Simulation summary

Crystal; Case; Functional; Remark; Mean energy of the majority-spin Ti d level in the conduction band above the valence band edge [eV]; Bottom of the majority-spin Ti d level in the conduction band, above the valence band edge [eV]; E_top(majority-spin Ti d, CB) − E_VBM [eV]; Majority-spin CB Ti d level occupation [%]; Localisation on the Ti atom of the majority-spin Ti d band in the conduction band [%]
Zn2SnO4 (P4122) with 12.5% of the Zn sites occupied by Ti (3.1×10²¹ cm⁻³); ordered neutral dopants, site CN = 6 (O neighbors), undoped-host lattice (r2SCAN), w/o SOC; HSE06 on r2SCAN geometries; "not checked against measurements; the valence band edge is ill-defined"; 5.66; 5.37; 5.91; 0.0; 73